## stannite Cu2ZnGeTe4
HSE06 results
calculated energy gap: 0.38 eV

## Sr2Hf3S8 [C2/m, monoclinic]
HSE06 results
calculated energy gap: 2.61 eV

## Sr8Cr7WO32 [P1]
evGW0 results
calculated energy gap: 5.82 eV

## Sc4CuGa3 [R-3m, rhombohedral]
r2SCAN results
calculated energy gap: 0.00 eV

## HfTi5N6 [C2/m, monoclinic]
r2SCAN results
calculated energy gap: 0.00 eV

## Mg(NO3)2 (magnesium nitrate) [Pa-3, cubic]
r2SCAN results
calculated energy gap: 4.42 eV

## KLi2As [Pmmn, orthorhombic]
DD-r2SCANH with spin-orbit coupling results
calculated energy gap: 2.01 eV

## TeSeO4 [Ima2, orthorhombic]
HSE06 results
calculated energy gap: 4.19 eV

## LiBiMgO4 [Imma, orthorhombic]
G0W0 with spin-orbit coupling results
calculated energy gap: 2.84 eV

## SrGaSnH [P3m1]
r2SCAN+rVV10 results
calculated energy gap: 0.74 eV

## δ′-SrSiO3 [P21/c]
HSE06 results
calculated energy gap: 6.59 eV

## Rb2SbBr5 [I4mm, tetragonal]
HSE06 results
calculated energy gap: 3.41 eV

## SrBi2O6 [P-31m, trigonal]
HSE06 results
calculated energy gap: 2.79 eV
experimental value: optical gap = 1.93 eV (diffuse reflectance)

## LiGaSe2 [Pna21]
HSE06 results
calculated energy gap: 3.26 eV
experimental value: band gap = 3.34 eV (single crystal, 298 K)

## Sr7W4O19 [C2/m]
HSE06 results
calculated energy gap: 4.22 eV

## Mn2FeSi [F-43m, cubic]
PBEsol results
calculated energy gap: 0.00 eV

## Co2GaGe2 [P-3m1, trigonal]
revTPSS results
calculated energy gap: 0.00 eV

## ordered Ca3Hg0.5Cd0.5F8 [Fm-3m, cubic], no spin
r2SCAN+U results
calculated energy gap: 4.49 eV

## Ag2ZrTe3 [C2/m]
HSE06 results
calculated energy gap: 0.96 eV

## Ag2AsSe3 [Imm2]
r2SCAN+rVV10 results
calculated energy gap: 0.00 eV

## InGa2P3 [Cc, monoclinic]
HSE06 results
calculated energy gap: 2.24 eV

## Hg3BeSe4 [I-42m, tetragonal]
HSE06+D3 results
calculated energy gap: 0.89 eV

## Sc3OsO [Cmcm, orthorhombic]
r2SCAN results
calculated energy gap: 0.00 eV

## Cu2MgSiTeSe3 [Cm]
HSE06 results
calculated energy gap: 1.81 eV

## HfGeTe3 [Pnma, orthorhombic]
r2SCANh results
calculated energy gap: 0.75 eV

## YBi3O6 [Pa-3]
r2SCAN results
calculated energy gap: 3.12 eV

## CuCdAlTe3 [C2221, orthorhombic]
DD-r2SCANH with spin-orbit coupling results
calculated energy gap: 1.87 eV

## BaZnBiSb [I4/mmm]
r2SCAN+rVV10 results
calculated energy gap: 0.00 eV

## La4AuI5 [C2/m, monoclinic]
HSE06 results
calculated energy gap: 0.00 eV

## AgCSeO3F3 [R-3]
r2SCAN+rVV10 results
calculated energy gap: 2.09 eV

## Ti2AlSb3 [P-4m2, tetragonal]
r2SCAN results
calculated energy gap: 0.00 eV

## CdBe4Te5 [I-4]
HSE06 results
calculated energy gap: 2.86 eV